Computed values

| formula | symmetry | method | elastic shear modulus [GPa] | modulus of elasticity [GPa] |
|---|---|---|---|---|
| orthorhombic TaNb2B4 | No. 71 | r2SCAN | 217 | 522 |
| trigonal ThOs2P2 | No. 154 | r²SCAN+rVV10 | 74 | 198 |
| triclinic BaNiAs2O7 | No. 2 | r²SCAN+U | 32 | 79 |
| Ta3Ru8Al3Sn2 | P4/mmm | r²SCAN+rVV10 | 136 | 347 |
| tetragonal LiCo2Ni2 | No. 139 | r2SCAN | 60 | 154 |
| cubic Hg2Mn2O7 | No. 227 | r2SCAN | 72 | 190 |
| rhombohedral Mn3SnBi | No. 166 | r2SCAN | 30 | 75 |
| orthorhombic Zr2Al5Ge | No. 65 | PBEsol | 91 | 214 |